Computed values

Calculations on the calcium–lithium complex (Ca_Ga–Liᵢ) in gallium nitride (charge +1, spin 1/2, about Cs symmetry, nucleus: Ga with 4 N at 1.92 to 1.96 Å, 1.96 Å from the atom with the most spin, mean of 2 alike) with HSE (remark: the isotropic part lacks core polarization) yield an isotropic ⁶⁹Ga hyperfine coupling a of -90.4 MHz and an axial ⁶⁹Ga hyperfine coupling b (A∥ = a + 2b) of -1.41 MHz.